DFT results

## Ni₂HfGa (space group Fm-3m), (100) face, outermost layer a half layer of Ni, subsurface HfGa
r2SCAN results
tensile surface stress averaged over directions: 2.6 N/m

## BaB₂Se₆ (space group Cmce), Cl substitutional on Se, 16g (0.21, 0.19, 0.59), in the defect's most favourable growth limit
r2SCAN with HSE06 band edges results
formation energy with Fermi level in mid gap: 1.45 eV

## KAsO₃ (space group P2₁2₁2₁), (011) face, outermost layer KO, subsurface KO and O, from the bulk band edges
HSE06 results
ionization energy: 7.4 eV

## HoCu₄In (space group F-43m), (110) face, outermost layer 2 Cu, subsurface HoCu₂In
r2SCAN results
work function: 4.3 eV

## La5Cu4AuAl15 (space group I4mm), (001) surface, ending in La over Al, 2 Al, Cu, La, Al, 2 Al, Cu, La, Al, 2 Al, Cu, La, Al, 2 Al and Cu
r2SCAN results
work function: 2.6 eV

## CoMn(PO₄)₂ (space group P2₁/m), (010) face, outermost layer 2 O, subsurface CoMnP₂O₄
r2SCAN+U results
surface energy: 0.4 J/m2

## beta-Ga₂O₃ (space group C2/m), Mo substitutional on Ga, Wyckoff site 4i, x = 0.09, y = 0, z = 0.29
DD-RSH-CAM results
transition level above valence band (+3/+2): 2.53 eV
transition level below conduction band (+3/+2): 3.20 eV
transition level above valence band (+2/+1): 3.40 eV
transition level below conduction band (+2/+1): 2.32 eV
transition level above valence band (+1/0): 5.36 eV
transition level below conduction band (+1/0): 0.37 eV

## U4Tc7Si6 (space group Im-3m), (100) surface, ending in Si over U4Tc2
r2SCAN results
work function: 3.7 eV

## As₂Te₂S (space group R-3m), (0001) face, outermost layer Te, subsurface As, from the bulk band edges
HSE06 results
electron affinity: 4.0 eV

## TlTaS₃ (space group Pnma), S-on-Tl antisite defect
r2SCAN with HSE06 band edges results
remark: further charges may be stable
transition level above valence band (+3/+2): 0.32 eV
transition level below conduction band (+3/+2): 0.77 eV
transition level above valence band (+2/+1): 0.42 eV
transition level below conduction band (+2/+1): 0.67 eV

## Sc3P (space group Pnma), (001) surface, ending in P over 3 Sc
r2SCAN results
outer atoms move out from slab middle (P): -0.30 Å

## Ca₂ZnO₃ (space group Cmc2₁), La substitutional on Ca, defect formation energy minimized over growth conditions
r2SCAN with HSE06 band edges results
formation energy with Fermi level in mid gap: -0.16 eV

## AgCuCdSiS4 (space group I-4), Ag vacancy, in the growth that favours it most
r2SCAN with HSE06 band edges results
formation energy with Fermi level in mid gap: 0.17 eV

## chalcopyrite CuAlS₂, Cu-on-Al antisite defect
HSE06 results
transition level above valence band (0/-1): 0.58 eV
transition level below conduction band (0/-1): 2.57 eV
transition level above valence band (-1/-2): 1.48 eV
transition level below conduction band (-1/-2): 1.68 eV

## Ba₁₂FeSi₃S₂₀ (space group Pm), (010) face, outermost layer 2 Ba, subsurface 2 S, from the bulk band edges
r2SCAN+rVV10 results
electron affinity: 2.9 eV

## Mn₃B₄ (space group Immm), (001) face, outermost layer Mn, subsurface B
r2SCAN results
outer atoms move out from slab middle (Mn): 0.03 Å

## SrHfSi₃O₉ (space group P-6c2), La substitutional on Sr, defect formation energy minimized over growth conditions
r2SCAN with HSE06 band edges results
formation energy with Fermi level in mid gap: -0.33 eV

## Zr4N5 (space group C2/m), (201) surface, ending in N over ZrN
r2SCAN results
work function: 3.2 eV

## alpha-NdB₃O₆, O interstitial
DD-RSH-CAM results
remark: further charges may be stable; 4f levels left out
transition level above valence band (0/-2): 3.59 eV
transition level below conduction band (0/-2): 5.99 eV

## Ge₂MoO₆ (space group C2/c), (110) face, outermost layer Ge, subsurface 3 O
r2SCAN+U results
moment within spheres of topmost atoms (Mo): 0.41 μB

## K₂MoOCl₅ (space group Pnma)
r2SCAN+rVV10 results
energy above hull: 0.0 meV/atom
cohesive energy: 3.80 eV/atom
density: 2.80 g/cm³

## ZnInAlO₄ (space group Cmcm), Mn substitutional on Zn
HSE06 results
transition level above valence band (+1/0): 1.07 eV
transition level below conduction band (+1/0): 2.26 eV

## LiBaSb (space group P6₃/mmc), (10-10) face, outermost layer a half layer of Ba, subsurface LiSb
r2SCAN+rVV10 results
surface energy: 0.7 J/m2

## α-Si₃N₄, As in an interstitial position, defect formation energy minimized over growth conditions
r2SCAN with HSE06 band edges results
remark: further charges may be stable
formation energy with Fermi level at valence band top (charge -3): 19.46 eV

## BaSi₆N₈ (space group Imm2), (110) face, outermost layer a half layer of Ba, subsurface N, from the bulk band edges
r2SCAN results
electron affinity: 0.3 eV

## Sc₂TiRh₅B₂ (space group P4/mbm), neutral Ti vacancy defect, Ti-rich chemical potentials
r2SCAN results
formation energy: 3.0 eV

## K₃(CO₃)F (space group R-3c), (0001) face, outermost layer a half layer of F, subsurface K₃CO₃, from the bulk band edges
HSE06 results
ionization energy: 5.6 eV

## Cu₂Zn₀.₅Fe₀.₅GeS₄ (space group I-42m), randomly substituted solid solution
r2SCAN results
volume: 18 Å³/atom

## MgS₂O₇ (space group P-1), (010) face, outermost layer a half layer of Mg, subsurface O, from the bulk band edges
r2SCAN results
ionization energy: 9.1 eV

## TmMn₁₂ (space group I-4m2), isolated Si solute atom
r2SCAN results
remark: it replaces Mn; with a chemical potential of 0.0 eV for the replaced atom
heat of solution from its element: -0.84 eV

## Ba₂V₁.₅As₀.₅O₇ (space group P-1), randomly substituted solid solution
HSE06 results
calculated band gap: 5.2 eV

## Cu2MgSiSe4 (space group Pmn21), Cu migration by the vacancy mechanism, charge: 1, path: the easiest
r2SCAN on a learned potential's paths results
migration barrier: 0.83 eV